Computed values

Calculations on monoclinic Co2Ni (space group C2/m) with r²SCAN yield a mean Bader basin volume V_Bader of Co of 10.6 Å3 and a mean Bader basin volume V_Bader of Ni of 10.8 Å3.
With r²SCAN, we obtain for Ca3La2Ag4 (space group P-3m1) a calcium 3d density of states at the Fermi energy per eV per calcium atom of 0.49, a lanthanum 5d density of states at the Fermi energy per eV per lanthanum atom of 1.39, a lanthanum 4f density of states at the Fermi energy per eV per lanthanum atom of 0.11 and a silver 4d density of states at the Fermi energy per eV per silver atom of 0.045.